Simulation summary

Task: estimate the transition-state theory on r2SCAN+rVV10 result for triisobutylaluminium adsorbed on a full inhibitor layer of aniline (bound by aniline → C6H6N* + ½ H2; 5.4 per nm²) on bare Cu(111) (1.48 nm² cell, gas at 10 Pa) (remark: not checked against measurements; with estimated vibrations).
Answer: log10 of the equilibrium site occupancy (fraction of sites) by the intact molecule at 250 °C, neglecting reactions -9.8

Q: What does transition-state theory on r2SCAN+rVV10 give for the reaction Ru(tmm)(CO)3 → Ru(tmm)(CO)2* + CO* (Ru(tmm)(CO)3 = tricarbonyl(trimethylenemethane)ruthenium) at a full inhibitor layer of benzoic acid (bound by PhCOOH → C7H5O2* + ½ H2; 5.6 per nm²) on TiN (100), bare (1.78 nm² cell, gas at 10 Pa) (remark: not checked against measurements; a surface atom is drawn up, over an unknown barrier; from a constrained structure, not a true saddle; with estimated vibrations)?
A: The Arrhenius activation energy of the surface reaction starting from the adsorbed state at 250 °C is 6.79 eV, the log10(ν / s⁻¹) of the reaction out of the adsorbed state at 250 °C is 11.3, the log10 of the first-order rate constant for reaction of the adsorbed species, in s⁻¹, at 250 °C is -54.1 and the log10 of the reactive sticking coefficient at 250 °C is -68.7.

Task: estimate the transition-state theory on ωB97M-V//r2SCAN+rVV10 result for triisobutylaluminium adsorbed on a full inhibitor layer of (dimethylamino)trimethylsilane (bound by SiMe3(NMe2) + H* → SiC3H9* + C2H7N; 0.7 per nm²) on methylated amorphous SiO2 (a model of SiOCH), with 2.8 Si-CH3 and 1.4 OH per nm² (1.45 nm² cell, gas at 10 Pa) (remark: not checked against measurements; one patch of a glass that a learned potential made; the slab may have a lower form; with estimated vibrations).
Answer: log10 of the equilibrium site occupancy (fraction of sites) by the intact molecule at 250 °C, neglecting reactions -7.0

Q: What does transition-state theory on optB88-vdW//r2SCAN+rVV10 give for the reaction O-H* + Ru(dmbd)(CO)3 → O-Ru(CO)3(dmbd·H)* (Ru(dmbd)(CO)3 = tricarbonyl(2,3-dimethylbutadiene)ruthenium) on hydroxylated monoclinic HfO$_{2}$($\bar{1}$11) surface with 2.3 terminal and 2.3 bridging OH groups per nm² (1.31 nm² cell, gas at 10 Pa) (remark: r2SCAN+rVV10 missed its lab check on sticking probabilities; a lower path may exist; the product can fall back, so it assumes a further step that takes 1 s; with estimated vibrations)?
A: The log10 of net reaction events per site per second at 150 °C, disregarding competing reactions is -11.5, the log10 of net reaction events per site per second at 250 °C, disregarding competing reactions is -11.9, the log10 of net reaction events per site per second at 350 °C, disregarding competing reactions is -12.6 and the log10 of net reaction events per site per second at 450 °C, disregarding competing reactions is -13.1.